DFT results

We ran ωB97M-V//ωB97X-D3(BJ) on the gas-phase protolysis MoO2(NH2)Cl + NH3 → MoO2(NH2)2 + HCl and found that its transmission coefficient κ (Eckart tunneling, highest TS, 100 °C) is 1, its transmission coefficient κ (Eckart tunneling, highest TS, 200 °C) is 0.99, its transmission coefficient κ (Eckart tunneling, highest TS, 300 °C) is 0.98 and its transmission coefficient κ (Eckart tunneling, highest TS, 400 °C) is 0.98.
When the gas-phase reaction WBr2F3 + HF → WBrF4 + HBr is calculated with ωB97M-V//ωB97X-D3(BJ), the transmission coefficient κ (Eckart tunneling, highest TS, 100 °C) is 1, the transmission coefficient κ (Eckart tunneling, highest TS, 200 °C) is 1, the transmission coefficient κ (Eckart tunneling, highest TS, 300 °C) is 1 and the transmission coefficient κ (Eckart tunneling, highest TS, 400 °C) is 1.